Simulation summary

According to GAM, cubic CoUBa₂O₆ in Fm3̄m has a largest atomic spin magnetic moment of 2.584 μB.

At the MS0 level, BaCrSeO6 in C2 shows a largest atomic spin magnetic moment of 1.911 μB.

According to r2SCAN meta-GGA, monoclinic CuGeO₃ (copper germanate) in P2₁/c has a largest atomic spin magnetic moment of 0.698 μB.

According to r2SCAN meta-GGA, the Ru_{Al} defect (4-fold site) in brownmillerite-type dicalcium aluminate (1 in 8) (remark: doubtful) has a largest atomic spin magnetic moment of 1.730 μB.

At the HSE06 hybrid DFT level, a (112̄0)-oriented trigonal BiCo₂O₆ surface in P3̄1m (4.9 Å film) shows a largest atomic spin magnetic moment of 1.030 μB.

According to r2SCAN meta-GGA, the Au_{Mg} defect in trirutile Bi₂MgO₆ (1 in 4) has a largest atomic spin magnetic moment of 0.452 μB.

At the mTASK level, Te substituting for Bi in K2Ca2SbBi in P4mm (1 in 4) shows a largest atomic spin magnetic moment of 0.044 μB.

According to r2SCAN meta-GGA, rhombohedral IrCaSr₃O₆ in R3̄c has a largest atomic spin magnetic moment of 0.518 μB.

At the r2SCAN meta-GGA level, monoclinic OsK₂Cs₂O₄ in C2/m shows a largest atomic spin magnetic moment of 0.958 μB.

At the DFT (PBEsol) level, a (010)-oriented orthorhombic GaCrAg₂F₈ surface in Cmmm (11.4 Å film) shows a largest atomic spin magnetic moment of 2.490 μB.

At the HISS level, orthorhombic NbVO₄ in Cmm2 shows a largest atomic spin magnetic moment of 1.604 μB.

At the r²SCAN+rVV10 level, monoclinic MnVCa₂O₇ in Cm shows a largest atomic spin magnetic moment of 1.493 μB.

According to DFT (PBEsol), the Ru_{Ti} defect in lithium niobate-type magnesium titanate (1 in 8) (remark: doubtful: differences from other cells or methods may come from unequal k-meshes, smearings or other settings) has a largest atomic spin magnetic moment of 1.164 μB.

At the HSE06 hybrid DFT level, the V_{Rh}⁰ defect (next to 12 Rh) in tetragonal Rh₄Fe in I4/mmm (25-atom cell) (remark: not the ground state) shows a largest atomic spin magnetic moment of 3.616 μB.

According to r2SCAN meta-GGA, monoclinic NiCuSrF₆ in C2 has a largest atomic spin magnetic moment of 1.756 μB.

According to HSE06 hybrid DFT, tetragonal Pu₂SOF₂ in P4̄m2 (remark: doubtful: the result may have an error that comes from the set-up or the analysis) has a largest atomic spin magnetic moment of 4.567 μB.

At the WC level, a (110)-oriented monoclinic Cu₂LaF₆ surface in C2/m (3.7 Å film) shows a largest atomic spin magnetic moment of 0.391 μB.

At the r2SCAN meta-GGA level, La2NiGaO6 in C2/m shows a largest atomic spin magnetic moment of 0.914 μB.

At the DFT (PBEsol) level, a (010)-oriented monoclinic ZnMnF₄ surface in P2₁/c (9.6 Å film) (remark: not the ground state) shows a largest atomic spin magnetic moment of 4.050 μB.

According to SCAN+rVV10, monoclinic Cr₅TlSe₈ in C2/m has a largest atomic spin magnetic moment of 3.112 μB.

According to WC, the Ge_{O} defect in scheelite lutetium orthovanadate (1 in 16) (remark: doubtful: differences from other cells or methods may come from unequal k-meshes, smearings or other settings) has a largest atomic spin magnetic moment of 1.567 μB.

According to r2SCAN meta-GGA, a (100)-oriented tetragonal ULi₃O₄ surface in I4/mmm (4.4 Å film) has a largest atomic spin magnetic moment of 1.090 μB.

At the r²SCAN+rVV10 level, triclinic VTiMnSe₄ in P1 shows a largest atomic spin magnetic moment of 4.387 μB.

According to mBEEF, rhombohedral ReCsF₆ in R3̄ has a largest atomic spin magnetic moment of 1.670 μB.